Calculations on AgAuS (No. 11) with GW (G0W0 from r²SCAN) yield a calculated maximum gap around the Fermi energy of 0.752 eV and a calculated HOMO-LUMO energy gap ΔE_HL of 0.752 eV.

Calculations on SiSSe (No. 65) with r²SCAN+D4 yield a calculated maximum gap around the Fermi energy of 2.447 eV and a calculated HOMO-LUMO energy gap ΔE_HL of 2.447 eV.